{"formula": "bare W(110)", "case": "surface W atom (bonded to 10 W, and to C of the adsorbate; level with the adsorbate-free surface's top heavy atom) beside reacted SiMe3(NHSiMe3) (split into C5H16NSi2 (on W) and CH3 (on W)), coverage 0.88 per nm²", "xc": "RPBE ΔSCF on r2SCAN+rVV10 geometries", "remark": "its lab check passed, but had no case like this; other products may be lower", "core-level W 4f7/2 binding energy (from the Fermi level, calibrated to one measured line) [eV]": 31.17, "core-level W 4f7/2 binding-energy shift (relative to the substrate's own line) [eV]": -0.22}